DFT results

When Tl2Au2Rb (space group C2/m, No. 12) is calculated with r2SCAN, the interband ε2 (0.5 eV) is 29, the interband ε2 (0.75 eV) is 34, the interband ε2 (1 eV) is 26, the interband ε2 (1.25 eV) is 20, the interband ε2 (1.5 eV) is 17 and the interband ε2 (2 eV) is 14. We ran r2SCAN on AuY4SeS2 (space group P2/m, No. 10) and found that its interband ε2 (3 eV) is 4.6 and its interband ε2 (5 eV) is 5.5.